First-principles data

According to r2SCAN ΔSCF, Sr on Zr's site in monoclinic ZrO2 (space group P21/c) (charge -2, atom: Zr with 7 O at 1.95 to 2.29 Å, 4.0 Å from the defect) (remark: such values missed their lab check, which had only other elements) has a Zr 3d core-level shift relative to the perfect crystal of -0.53 eV, a Zr 3d BE shift due to initial-state effects, relative to the perfect lattice of -0.55 eV and a ΔE_B(Zr 3d) due to final-state effects (vs. the pristine host) of 0.02 eV.